Computed values

Mo2S3Te (space group No. 12), free-standing 2D crystal, 1L nanosheet by r²SCAN+D3(BJ) → cleavage energy Ecl 0.43 J/m2
AgCu2I4 (space group No. 82), neutral Ag antisite on the Cu site (site 1 of 2), 35-atom supercell, elemental reference states by DFT (PBEsol) → E_f 0.07 eV
Nb4SiBi2 (101) surface (space group No. 140), 11.1 Å thick by rev-vdW-DF2 (remark: doubtful: it includes the strain energy of another functional's geometry) → surface energy per unit area 1.71 J/m2
Rb2CuCl2Br2 (100) surface (space group No. 64), 8.1 Å thick by DFT (PBEsol) → maximum local spin moment 0.474 μ_B
Pt7Cu (space group No. 225), Fe substituting for Cu, site fraction 1/4 by DFT (PBEsol) (remark: doubtful) → density of states within about 0.4 eV of the Fermi energy 1.126 states/eV per atom, total spin magnetic moment of the cell 5.311 μ_B
Ba4N2HBr (space group R-3m), neutral H vacancy, 32-atom cell by r²SCAN+D3(BJ)-ATM → calculated energy gap between occupied and unoccupied states 0.512 eV
IrSF (space group No. 156) by DFT (LDA) → average electron effective mass 1.23 m₀
SrCrNiP2 (100) surface (space group No. 119), 7.6 Å thick by DFT (LDA) (remark: doubtful) → density of states within about 0.2 eV of the Fermi energy 0.770 states/eV per atom
Cd2Hg4Zn6Te9Se3 (space group Fmm2) by DFT (r2SCAN) → average electron effective mass 0.06 m₀
In3GaAs2Sb2 (space group No. 25), Te substituting for Sb, site fraction 1/8 by DFT (r2SCAN) → substitutional energy 0.00 eV
Ta3TiVC5 (space group I4mm), neutral Ta vacancy (site 3 of 3), 50-atom cell by DFT (r2SCAN) → average outward displacement of the defect's nearest neighbors 0.027 Å, largest host-atom relaxation distance 0.188 Å
Sr3Ga3N5 (space group No. 2), neutral vacancy on the Sr sublattice (site 3 of 3), 44-atom supercell, elemental reference states by PBEsol+D3 (remark: doubtful: it includes the strain energy of another functional's geometry) → E_f 5.88 eV
HfTi4C5 (110) surface (space group No. 139), 4.4 Å thick by DFT (r2SCAN) → surface energy per unit area 1.84 J/m2
rhombohedral antimony (space group No. 166), substitutional Ti atom, site fraction 1/32 by DFT (r2SCAN) → cell parameter a 4.310 Å, lattice constant c 11.51 Å, ⟨d⟩ from the doped site to its 6 NNs 2.914 Å, lattice volume change on a per-atom basis -2.273 %
GaVO4 (gallium vanadate) (space group No. 63), (110) slab, 9.2 Å thick by hybrid DFT (HSE06) → surface energy per unit area 2.09 J/m2
A15 Nb3Sn (space group Pm-3n), Hf substituting for Nb, 1 in 24 by rVV10 (remark: doubtful: it includes the strain energy of another functional's geometry) → substitutional energy 0.07 eV
HfAgAu3 (space group No. 38) by r²SCAN+SOC → density of states within about 0.4 eV of the Fermi energy 0.404 states/eV per atom
Hf4GeSi (space group No. 124) by PET-OMat-S (machine-learned potential) → formation enthalpy -0.69 eV/atom
Ir5Rh (space group No. 38) by MS-PBEl → density of states within about 0.4 eV of the Fermi energy 1.226 states/eV per atom
Ni2AlP (space group No. 14) by DFT (r2SCAN) → density of states within about 0.4 eV of the Fermi energy 0.303 states/eV per atom
Mg2RhNiSb2 (space group No. 15), Si substituting for Sb, site fraction 1/8 by OFR2 → density of states within about 0.4 eV of the Fermi energy 0.565 states/eV per atom
Nb8W (110) surface (space group No. 139), 20.8 Å thick by GAM → density of states within about 0.2 eV of the Fermi energy 1.324 states/eV per atom
SrPd2SnAs (space group No. 67), Si substituting for As, site fraction 1/6 by hybrid DFT (HSE06) → density of states within about 0.4 eV of the Fermi energy 0.386 states/eV per atom
Zr3S3Se2Te (space group No. 8), free-standing 2D crystal, 2L by TASK → calculated energy band gap 0.56 eV